Computed values

## ZrTiSe4 (P-4m2)
PBEsol results
remark: doubtful
density of states within about 0.2 eV of the Fermi level: 0.134 states/eV per atom

## CaHfPt2 (Amm2), on the lattice of BaHfPt2
LDA results
density of states within about 0.2 eV of the Fermi level: 0.558 states/eV per atom
mean Fermi velocity: 4.844 10⁵ m/s